First-principles data

r²SCAN+rVV10 run on SrCuBr3 (space group Pna21) finished: mean Bader basin volume V_Bader of Sr = 19.2 Å³, mean Bader basin volume V_Bader of Cu = 16.6 Å³, mean Bader basin volume V_Bader of Br = 34.1 Å³
DFT (r2SCAN) run on PbRb4O4 (space group P-1, triclinic) finished: mean Bader basin volume V_Bader of Rb = 27.2 Å³, mean Bader basin volume V_Bader of Pb = 20.4 Å³, mean Bader basin volume V_Bader of O = 19.8 Å³
r²SCAN+rVV10 run on C6H8N2OS (space group P21/c) finished: mean Bader basin volume V_Bader of C = 9.2 Å³, mean Bader basin volume V_Bader of H = 5.8 Å³, mean Bader basin volume V_Bader of O = 18.1 Å³, mean Bader basin volume V_Bader of N = 12.3 Å³, mean Bader basin volume V_Bader of S = 31.4 Å³
DFT (r2SCAN) run on InAu6Ag (space group Amm2, orthorhombic) finished: mean Bader basin volume V_Bader of Ag = 15.7 Å³, mean Bader basin volume V_Bader of Au = 18.7 Å³, mean Bader basin volume V_Bader of In = 15.4 Å³
r²SCAN+rVV10 run on RbSrSnSe3 (space group Cmcm) finished: mean Bader basin volume V_Bader of Rb = 30.1 Å³, mean Bader basin volume V_Bader of Sr = 20.2 Å³, mean Bader basin volume V_Bader of Sn = 24.0 Å³, mean Bader basin volume V_Bader of Se = 43.4 Å³
DFT (r2SCAN) run on BiCo2Ho5 (space group I4/mcm, tetragonal) finished: mean Bader basin volume V_Bader of Ho = 20.3 Å³, mean Bader basin volume V_Bader of Co = 25.9 Å³, mean Bader basin volume V_Bader of Bi = 41.0 Å³
DFT (r2SCAN) run on AlCo3Fe2 (space group Cmmm, orthorhombic) finished: mean Bader basin volume V_Bader of Fe = 10.9 Å³, mean Bader basin volume V_Bader of Co = 13.7 Å³, mean Bader basin volume V_Bader of Al = 5.6 Å³
DFT (r2SCAN) run on Sc4Sb2O (space group I4/mmm, tetragonal) finished: mean Bader basin volume V_Bader of Sc = 12.4 Å³, mean Bader basin volume V_Bader of Sb = 38.9 Å³, mean Bader basin volume V_Bader of O = 12.6 Å³
DFT (r2SCAN) run on Al2Ag12Mg5 (space group C2/m, monoclinic) finished: mean Bader basin volume V_Bader of Mg = 6.6 Å³, mean Bader basin volume V_Bader of Ag = 23.5 Å³, mean Bader basin volume V_Bader of Al = 12.5 Å³
r²SCAN+rVV10 run on Zr3LiSe6 (space group P-3m1, trigonal) finished: mean Bader basin volume V_Bader of Li = 3.7 Å³, mean Bader basin volume V_Bader of Zr = 13.6 Å³, mean Bader basin volume V_Bader of Se = 31.4 Å³
DFT (r2SCAN) run on Sr2Mg12Au7 (space group P-6) finished: mean Bader basin volume V_Bader of Sr = 20.3 Å³, mean Bader basin volume V_Bader of Mg = 7.5 Å³, mean Bader basin volume V_Bader of Au = 46.2 Å³
r²SCAN+rVV10 run on NbK2I2Br4 (space group C2/m, monoclinic) finished: mean Bader basin volume V_Bader of K = 23.4 Å³, mean Bader basin volume V_Bader of Nb = 13.8 Å³, mean Bader basin volume V_Bader of I = 46.3 Å³, mean Bader basin volume V_Bader of Br = 38.0 Å³
DFT (r2SCAN) run on CsInH2P2O8 (space group P2_1/c, monoclinic) finished: mean Bader basin volume V_Bader of Cs = 34.7 Å³, mean Bader basin volume V_Bader of In = 11.3 Å³, mean Bader basin volume V_Bader of H = 1.7 Å³, mean Bader basin volume V_Bader of P = 2.8 Å³, mean Bader basin volume V_Bader of O = 15.8 Å³
DFT (r2SCAN) run on Pd5Fe2Mn (space group Pbam, orthorhombic) finished: mean Bader basin volume V_Bader of Mn = 10.7 Å³, mean Bader basin volume V_Bader of Fe = 11.1 Å³, mean Bader basin volume V_Bader of Pd = 16.5 Å³
r²SCAN+rVV10 run on GeTaS3 (space group Pnma, orthorhombic) finished: mean Bader basin volume V_Bader of Ge = 20.7 Å³, mean Bader basin volume V_Bader of Ta = 12.4 Å³, mean Bader basin volume V_Bader of S = 26.6 Å³
r²SCAN+U+rVV10 run on Ti2In5Cl12 (space group C2/m, monoclinic) finished: mean Bader basin volume V_Bader of In = 26.8 Å³, mean Bader basin volume V_Bader of Ti = 9.6 Å³, mean Bader basin volume V_Bader of Cl = 28.7 Å³
DFT (r2SCAN) run on Ag4PtSc5 (space group P4/mmm, tetragonal) finished: mean Bader basin volume V_Bader of Sc = 11.7 Å³, mean Bader basin volume V_Bader of Pt = 27.6 Å³, mean Bader basin volume V_Bader of Ag = 27.1 Å³
DFT (r2SCAN) run on Ag5MgCa6 (space group P2/m, monoclinic) finished: mean Bader basin volume V_Bader of Ca = 15.6 Å³, mean Bader basin volume V_Bader of Mg = 28.3 Å³, mean Bader basin volume V_Bader of Ag = 37.8 Å³
DFT (r2SCAN) run on Ni3Sb2S2 (space group C2/m, monoclinic) finished: mean Bader basin volume V_Bader of Ni = 11.7 Å³, mean Bader basin volume V_Bader of Sb = 22.8 Å³, mean Bader basin volume V_Bader of S = 20.3 Å³
DFT (r2SCAN) run on Sn6NiHo2 (space group Cmmm, orthorhombic) finished: mean Bader basin volume V_Bader of Ho = 18.0 Å³, mean Bader basin volume V_Bader of Ni = 15.0 Å³, mean Bader basin volume V_Bader of Sn = 27.3 Å³
DFT (r2SCAN) run on V10KS16 (space group P2/c, monoclinic) finished: mean Bader basin volume V_Bader of K = 20.8 Å³, mean Bader basin volume V_Bader of V = 9.5 Å³, mean Bader basin volume V_Bader of S = 23.9 Å³
r²SCAN+rVV10 run on Cs2MnSnTe4 (space group Fddd) finished: mean Bader basin volume V_Bader of Cs = 41.4 Å³, mean Bader basin volume V_Bader of Mn = 17.0 Å³, mean Bader basin volume V_Bader of Sn = 24.6 Å³, mean Bader basin volume V_Bader of Te = 50.9 Å³
DFT (r2SCAN) run on AuPtMg3 (space group Fmmm, orthorhombic) finished: mean Bader basin volume V_Bader of Mg = 6.5 Å³, mean Bader basin volume V_Bader of Pt = 37.2 Å³, mean Bader basin volume V_Bader of Au = 35.7 Å³
DFT (r2SCAN) run on IrNbTi2 (space group Fm-3m, cubic) finished: mean Bader basin volume V_Bader of Ti = 9.9 Å³, mean Bader basin volume V_Bader of Nb = 17.3 Å³, mean Bader basin volume V_Bader of Ir = 25.3 Å³
DFT (r2SCAN) run on ZnSc2B6 (space group Pbam, orthorhombic) finished: mean Bader basin volume V_Bader of Sc = 9.5 Å³, mean Bader basin volume V_Bader of Zn = 10.0 Å³, mean Bader basin volume V_Bader of B = 9.6 Å³
DFT (r2SCAN) run on La2YRhO6 (space group P21/c) finished: mean Bader basin volume V_Bader of La = 18.3 Å³, mean Bader basin volume V_Bader of Y = 11.6 Å³, mean Bader basin volume V_Bader of Rh = 11.9 Å³, mean Bader basin volume V_Bader of O = 12.9 Å³
DFT (r2SCAN) run on Ga10AuLa2 (space group I4/mmm, tetragonal) finished: mean Bader basin volume V_Bader of La = 23.4 Å³, mean Bader basin volume V_Bader of Au = 23.1 Å³, mean Bader basin volume V_Bader of Ga = 19.0 Å³
r²SCAN+U+rVV10 run on CuAs2F8 (space group C2/m, monoclinic) finished: mean Bader basin volume V_Bader of Cu = 10.4 Å³, mean Bader basin volume V_Bader of As = 14.2 Å³, mean Bader basin volume V_Bader of F = 15.5 Å³
r²SCAN+rVV10 run on C6H9N3O5S (space group Cc, monoclinic) finished: mean Bader basin volume V_Bader of C = 11.3 Å³, mean Bader basin volume V_Bader of H = 4.1 Å³, mean Bader basin volume V_Bader of O = 17.0 Å³, mean Bader basin volume V_Bader of N = 11.8 Å³, mean Bader basin volume V_Bader of S = 5.5 Å³
DFT (r2SCAN) run on α-nickel diarsenide finished: mean Bader basin volume V_Bader of Ni = 11.6 Å³, mean Bader basin volume V_Bader of As = 18.2 Å³
DFT (r2SCAN) run on Ga2AgSc2 (space group C2/m, monoclinic) finished: mean Bader basin volume V_Bader of Sc = 12.6 Å³, mean Bader basin volume V_Bader of Ag = 23.1 Å³, mean Bader basin volume V_Bader of Ga = 23.8 Å³
DFT (r2SCAN) run on Pd4Ba3As4 (space group Pmmm, orthorhombic) finished: mean Bader basin volume V_Bader of Ba = 25.3 Å³, mean Bader basin volume V_Bader of Pd = 22.3 Å³, mean Bader basin volume V_Bader of As = 23.6 Å³